DFT results

At the rev-vdW-DF2 level, the band of the wag of NH2 bonded to Hf (one mode per cell) at the reacting site after the step O-HfBr3* + NH3 → O-HfBr2(NH2)* + HBr (earlier: HfBr4 binds at O-H and loses Br as HBr) on Q³ α-cristobalite SiO2(101) surface (4.9 SiOH nm⁻²) (slab model with a cell area of 1.6 nm²) (remark: such values missed their lab check in r2SCAN+rVV10; the product may have lower forms; less sure, as it couples to atoms that were held) shows a harm. freq. of 515 cm-1.